{"compound": "GaInN2", "space_group": "C2/m", "method": "GGA-PBEsol", "volume per atom [Å^3/atom]": 11}
{"compound": "WMo2N3 (tungsten molybdenum nitride)", "space_group": "C2/m", "system": "ordered C2/m structure with 50% unlike-atom pairs", "method": "PET-MAD-S 1.6 (machine-learned potential)", "volume per atom [Å^3/atom]": 10}